First-principles data

## ZrTi3Pd2 (space group Amm2)
RPA@r²SCAN results
energy of mixing from Zr2Pd and Ti2Pd in the I4/mmm structure: 20.33 meV/atom